DFT results

HfSiO4 [I41/amd], Fe-for-Hf substitution (Fe_Hf), charge state 0, total spin 3, approximate point group C1; DD-PBE0 on HSE06 geometries (remark: the ground state is unsure); net spin on all the Fe atoms: 4.38 electrons; net spin on all the Hf atoms: -0.01 electrons; net spin on all the O atoms: 1.62 electrons; net spin on all the Si atoms: 0.01 electrons